## bare TiN (100) substrate, surface Ti atom (bonded to 5 N, and to N of the adsorbate; level with the adsorbate-free surface's top heavy atom; one of 3 alike) beside reacted Sn(NMe2)4 (split into C6H18N3Sn (on Ti) and C2H6N (on Ti)), coverage = 0.86/nm2
RPBE ΔSCF on r2SCAN+rVV10 geometries results
remark: its lab check passed, but had no case like this; its calibration, in a metal, may not carry over; other products may be lower
Ti 2p3/2 BE (vs. EF, one-point calibration to experiment): 455.03 eV

## bare TiSi2 (001) substrate (C54 phase), surface Ti atom (bonded to 8 Si, and to F of the adsorbate; 0.1 Å above the adsorbate-free surface's top heavy atom; one of 3 alike) beside reacted SF6 (split into F3S (on Si) and 3 × F (on Ti)), coverage = 0.64/nm2
RPBE ΔSCF on r2SCAN+rVV10 geometries results
remark: its lab check passed, but had no case like this; the thin slab distorts; the surface is metastable, as it has a lower form; its calibration, in a metal, may not carry over; other products may be lower
Ti 2p3/2 BE (vs. EF, one-point calibration to experiment): 454.43 eV